(100)-oriented TaZn8 surface in I4/mmm, 4.1 Å film by r²SCAN → E_vac − E_F 4.3 eV
Nb2PdSi2 in P4/mbm, (100) surface, 12.8 Å film by HSE → E_vac − E_F 3.7 eV
WFe5Al4 in P4/mmm, (101) surface, 11.3 Å film by r²SCAN → E_vac − E_F 4.2 eV
Mo3Re2S7Te3 in Cm, atomically thin sheet, 2 layers by LDA (remark: doubtful) → E_vac − E_F 5.4 eV
(001)-oriented YGeBi surface in Cmcm, 8.3 Å film by r²SCAN+rVV10+SOC → E_vac − E_F 3.7 eV
(101)-oriented Sc3RhAu2 surface in P4/mmm, 9.4 Å film by GGA-PBEsol → E_vac − E_F 3.6 eV
Y5GeTe4, (001) film, about 9 Å thick, with Sc for the outermost Y by r²SCAN → E_vac − E_F 3.4 eV
ErZn, (110) film, about 7 Å thick, with La for the outermost Er by r²SCAN → E_vac − E_F 3.0 eV
IrCu3Al6, slab model of the (11-20) surface, about 8 Å thick by GGA-PBEsol → E_vac − E_F 4.7 eV
(100)-oriented Ba2Sr6Ca surface in C2/m, 12.5 Å film by GGA-PBEsol → E_vac − E_F 2.5 eV
(010)-oriented HfZr4CN4 surface in Imm2, 9.1 Å film by r²SCAN+SOC → E_vac − E_F 2.2 eV
(101)-oriented Fe5Co3Pd2 surface in P4/mmm, 5.4 Å film by GGA-PBEsol → E_vac − E_F 4.4 eV
(001)-oriented SbAlTe3 surface in P-1, 21.5 Å film by revTPSS → E_vac − E_F 4.2 eV
ScTiNi in P-62m, (10-10) surface, 9.1 Å film by HSE → E_vac − E_F 3.5 eV
(0001)-oriented Ti6Sn2O surface in P-3m1, 9.4 Å film by r²SCAN → E_vac − E_F 4.3 eV
(101)-oriented Ti3WIr2 surface in P4/mmm, 8.8 Å film by HSE → E_vac − E_F 4.0 eV